Calculated properties

- Ta6Ga5 (P63/mmc, No. 194): HSE06 average DOS within approximately ±0.4 eV of the Fermi level 0.314 states/eV per atom
- Na3Ba3PBi2 (P31m, No. 157), neutral P_i, 27-atom cell: HSE06 (remark: doubtful) calculated maximum bandgap in the neighbourhood of the Fermi energy 0.351 eV
- AlB2-type TiB2 (P6/mmm, No. 191), Ca_Ti, 1 in 8: PBEsol average DOS within approximately ±0.4 eV of the Fermi level 0.177 states/eV per atom
- Zr2Ge, (100)-cut slab, about 8 Å thick, with Sb for the outermost Ge: HSEsol workfunction 3.79 eV
- PdNb2S6 (C2/m), Cl substituting for S (site 1 of 3), 8.33% Cl: LDA average DOS within approximately ±0.4 eV of the Fermi level 0.230 states/eV per atom
- Pb2SnS2Te(11-20) surface (P-3m1, No. 164), 8.5 Å film: PBEsol conduction band minimum below the vacuum level 3.61 eV
- Pt8Te (I4/mmm), (001) surface, 7.9 Å film: r²SCAN+SOC workfunction 5.35 eV
- Pt4NiAg(101) surface (P4/mmm, No. 123), 8.0 Å film: r²SCAN mean NN distance 2.620 Å, slab thickness between the outermost nuclei 6.938 Å, minimum distance between any two atoms 2.529 Å
- MnNi5 (P-62m), (10-10) surface, 11.1 Å film: optB88-vdW magnetization M 1.08 μ_B/atom
- Sc6ZrSe8 (I4/mmm, No. 139), neutral V_Se (6-fold site), 30-atom cell: PBEsol average DOS within approximately ±0.4 eV of the Fermi level 0.542 states/eV per atom
- Ba6Au3AsP2 (Immm, No. 71): PBEsol ΔHf -0.91 eV/atom
- Al2NP (Cm, No. 8): r²SCAN+D4 hole conductivity effective mass (directional harmonic mean) 0.473 m_e